DFT results

SrCaSnGeSe4 (P-1) by r2SCAN+rVV10 → average volume per atom 27.2 A^3/atom
monoclinic BiPd₂SbAs₂ (P2₁, No. 4) by PET-OMat-S (machine-learned potential) → lowest optical-branch frequency at the BZ center (negative for an imaginary mode) 51.06 cm-1
NiAuIn (Imma), -0.8% uniaxial strain along [010] by MS-B86bl → mean density of states in a window of roughly ±0.2 eV centred on EF 0.471 states/eV per atom
monoclinic ruthenium gallium oxide RuGaO₄ (P2₁/c, No. 14) by DFT-PBEsol (remark: doubtful) → average volume per atom 10.2 A^3/atom
monoclinic GaAl₂In₃N₅Sb (Cm, No. 8) by PET-OMat-S (machine-learned potential) → lowest optical-branch frequency at the BZ center (negative for an imaginary mode) 33.59 cm-1
monoclinic BiRh₂AsS₂ (P2₁, No. 4) by DFT-PBEsol → E_f -0.54 eV per atom
rhombohedral Cu₂AuSn intermetallic (R3m, No. 160), at 2.5 gigapascals by DFT-HSE06 → mean density of states in a window of roughly ±0.2 eV centred on EF 0.185 states/eV per atom
MgHgPb2As4 (I-4) by GAM → average volume per atom 32.5 A^3/atom
orthorhombic chlorogermane (GeH₃Cl) (Cmc2₁, No. 36), +1% biaxial strain parallel to (001) by HSE06+D3 → calculated energy gap 6.15 eV
monoclinic CdZn₂Hg₃Se₃Te₃ (Cm, No. 8) by PET-MAD-S 1.6 (machine-learned potential) → K0 45 GPa
tetragonal VPd₆In intermetallic (P4/mmm, No. 123), at 10 gigapascals by DFT-r2SCAN → volume change -4.960 %
ScAuAg (I4mm) by DFT-r2SCAN → K0 114 GPa
Nb8Au (I4/mmm), +2% biaxial strain in the (001) plane, other dimensions held by GFN1-xTB (tight binding) → elastic strain energy 10.53 meV atom⁻¹, average in-plane stress (tensile positive) 3.984 GPa
Al4AsSb3 (Pmm2) by PET-OMat-S+D3(BJ) (machine-learned potential) → average volume per atom 27.4 A^3/atom
CdScPdNi (P4/nmm) by RPA@r2SCAN → energy relative to the F4̄3m ordering -42.44 meV atom⁻¹
triclinic NiPtIr₁₂ intermetallic (P1̄, No. 2) by DFT-PBEsol (remark: without LO-TO splitting) → highest phonon wavenumber at q = 0 (without LO–TO splitting) 206 cm-1